r2SCAN meta-GGA predicts that AuGa4 in No. 68 has a width of the hyperbolic range of photon energy of 0.00 eV, a chroma C* of 1, a lightness L* of 92, a redness a* of -1, a yellowness b* of 0.00 and a least plasma energy over polarisations of 6.27 eV.

r2SCAN+rVV10 predicts that ThSn2 in No. 63 has a width of the hyperbolic range of photon energy of 0.00 eV, a chroma C* of 3, a lightness L* of 78, a redness a* of 1, a yellowness b* of 3 and a least plasma energy over polarisations of 2.24 eV.

r2SCAN meta-GGA gives Sc2MgGaC in No. 123 a width of the hyperbolic range of photon energy of 0.00 eV, a chroma C* of 6, a lightness L* of 70, a redness a* of 6, a yellowness b* of -2 and a least plasma energy over polarisations of 4.07 eV.

r2SCAN meta-GGA gives LiMg2Au in No. 194 a width of the hyperbolic range of photon energy of 0.00 eV, a chroma C* of 2, a lightness L* of 83, a redness a* of -2, a yellowness b* of -1 and a least plasma energy over polarisations of 6.09 eV.

r2SCAN meta-GGA gives Li2In3 in No. 127 a width of the hyperbolic range of photon energy of 0.00 eV, a chroma C* of 0.00, a lightness L* of 93, a redness a* of 0.00, a yellowness b* of 0.00 and a least plasma energy over polarisations of 6.27 eV.

r2SCAN+rVV10 predicts that MgHg in Pm-3m has a width of the hyperbolic range of photon energy of 0.00 eV, a chroma C* of 9, a lightness L* of 97, a redness a* of -4, a yellowness b* of 8 and a least plasma energy over polarisations of 9.78 eV.

r2SCAN meta-GGA gives TiWP2 in No. 44 a width of the hyperbolic range of photon energy of 0.00 eV, a chroma C* of 4, a lightness L* of 77, a redness a* of -1, a yellowness b* of 4 and a least plasma energy over polarisations of 0.99 eV.

r2SCAN+rVV10 gives LuRh2In in Fm-3m a width of the hyperbolic range of photon energy of 0.00 eV, a chroma C* of 10, a lightness L* of 71, a redness a* of 10, a yellowness b* of -3 and a least plasma energy over polarisations of 3.28 eV.

r2SCAN meta-GGA predicts that BaPdAs2 in Cmcm has a width of the hyperbolic range of photon energy of 0.00 eV, a chroma C* of 14, a lightness L* of 72, a redness a* of 7, a yellowness b* of 12 and a least plasma energy over polarisations of 2.03 eV.

r2SCAN meta-GGA predicts that BaW2P2 in I4/mmm has a width of the hyperbolic range of photon energy of 0.00 eV, a chroma C* of 3, a lightness L* of 72, a redness a* of 0.00, a yellowness b* of -3 and a least plasma energy over polarisations of 1.18 eV.

r2SCAN meta-GGA gives Mg3V2Al18 in No. 227 a width of the hyperbolic range of photon energy of 0.00 eV, a chroma C* of 3, a lightness L* of 86, a redness a* of -1, a yellowness b* of -2 and a least plasma energy over polarisations of 2.49 eV.

r2SCAN meta-GGA gives CsCl-type ScRu a width of the hyperbolic range of photon energy of 0.00 eV, a chroma C* of 9, a lightness L* of 68, a redness a* of -9, a yellowness b* of -3 and a least plasma energy over polarisations of 7.58 eV.

r2SCAN+rVV10 predicts that SrInN in No. 129 has a width of the hyperbolic range of photon energy of 0.67 eV, a chroma C* of 9, a lightness L* of 63, a redness a* of 9, a yellowness b* of -3 and a least plasma energy over polarisations of 1.56 eV.

r2SCAN meta-GGA gives SrBiAs in No. 11 a width of the hyperbolic range of photon energy of 1.46 eV, a chroma C* of 16, a lightness L* of 81, a redness a* of -2, a yellowness b* of 15 and a least plasma energy over polarisations of 1.08 eV.

r2SCAN meta-GGA gives CaMgIn6 in No. 225 a width of the hyperbolic range of photon energy of 0.00 eV, a chroma C* of 2, a lightness L* of 95, a redness a* of 1, a yellowness b* of 2 and a least plasma energy over polarisations of 7.62 eV.

r2SCAN meta-GGA predicts that Li2Cd2In in R-3m has a width of the hyperbolic range of photon energy of 0.00 eV, a chroma C* of 2, a lightness L* of 88, a redness a* of -1, a yellowness b* of 1 and a least plasma energy over polarisations of 6.76 eV.

r2SCAN meta-GGA predicts that Ba2Ni9B6 in No. 167 has a width of the hyperbolic range of photon energy of 0.00 eV, a chroma C* of 4, a lightness L* of 75, a redness a* of 1, a yellowness b* of 4 and a least plasma energy over polarisations of 2.10 eV.

r2SCAN meta-GGA predicts that Pb3Zn17S17 in No. 156 has a width of the hyperbolic range of photon energy of 0.12 eV, a chroma C* of 5, a lightness L* of 50, a redness a* of 1, a yellowness b* of 5 and a least plasma energy over polarisations of 0.00 eV.

r2SCAN+rVV10 gives NbMoSi4 in No. 123 a width of the hyperbolic range of photon energy of 0.00 eV, a chroma C* of 4, a lightness L* of 76, a redness a* of -4, a yellowness b* of -2 and a least plasma energy over polarisations of 2.33 eV.

r2SCAN meta-GGA gives Heusler Rh2HfAl a width of the hyperbolic range of photon energy of 0.00 eV, a chroma C* of 12, a lightness L* of 70, a redness a* of 8, a yellowness b* of 9 and a least plasma energy over polarisations of 4.67 eV.

r2SCAN meta-GGA predicts that MgPt2Ga in Fm-3m has a width of the hyperbolic range of photon energy of 0.00 eV, a chroma C* of 12, a lightness L* of 75, a redness a* of 10, a yellowness b* of 6 and a least plasma energy over polarisations of 7.91 eV.

r2SCAN meta-GGA predicts that TiNbC in No. 160 has a width of the hyperbolic range of photon energy of 0.00 eV, a chroma C* of 3, a lightness L* of 77, a redness a* of -1, a yellowness b* of 3 and a least plasma energy over polarisations of 4.21 eV.

r2SCAN meta-GGA gives TiRuGe in No. 46 a width of the hyperbolic range of photon energy of 0.00 eV, a chroma C* of 1, a lightness L* of 80, a redness a* of 1, a yellowness b* of -1 and a least plasma energy over polarisations of 1.24 eV.

r2SCAN meta-GGA gives Sc2MgGa2 in P4/mbm a width of the hyperbolic range of photon energy of 0.00 eV, a chroma C* of 7, a lightness L* of 78, a redness a* of 1, a yellowness b* of 6 and a least plasma energy over polarisations of 3.06 eV.